Simulation summary

* C8H20I4N2Pb in P21/c: r2SCAN+rVV10 nearest neighbours (N–H) 1.03 Å, nearest neighbours (H–C) 1.09 Å, nearest neighbours (H–I) 2.55 Å, nearest neighbours (Pb–I) 3.20 Å
* Y2Pt3AuGe4 in P-4m2: r²SCAN resistivity times mean free path along worst axis 19.6 ×10⁻¹⁶ Ω m²
* intermetallic Sc5RuRh4 in P4/mmm: r²SCAN interband ε2 (0.5 eV) 100, interband ε2 (0.75 eV) 62, interband ε2 (1 eV) 41, interband ε2 (1.25 eV) 26, interband ε2 (1.5 eV) 18, interband ε2 (2 eV) 9.8
* Ba2LaCu3O6 (barium lanthanum copper oxide) in P4/mmm: r²SCAN hydrostatic bulk modulus 96.4 GPa